First-principles data

Formula; Symmetry; Case; Functional; Result; expt.
magnesium indium tin antimonide (MgInSnSb); P4mm, no. 99; ε_[001] = +0.75%, uniaxial; HSE06 hybrid DFT; theoretical E_gap 0.00 eV; -
CH3N3O2Se; P-1, no. 2; -; HSE06+BSE; "binding energy Eb of the lowest-energy direct exciton 3.078 eV; first bright exciton energy EX 3.213 eV"; -
BaP2O4H4; Ccce, no. 68; ε_[001] = -1%, uniaxial; GW (G0W0 from PBEsol); theoretical E_gap 7.53 eV; -
chalcopyrite CdGeP2; -; (110) biaxial strain, ε = +0.8%; DFT (PBEsol); "strong optical absorption onset E_onset at 10 μm⁻¹ 1.699 eV; reflectance R at λ = 589 nm 43.75 %; n at 589 nm 4.204; k at 589 nm 1.677; n at 193 nm 1.334; k at 193 nm 2.527"; unstrained CdGeP2 (chalcopyrite, I-42d): refractive index 3.15 (at 10600 nm)